single S adatom on the Ag(111) surface by RPBE (remark: the same calculation in r2SCAN+rVV10 missed its lab check on barriers) => lowest hopping diffusion barrier 0.188 eV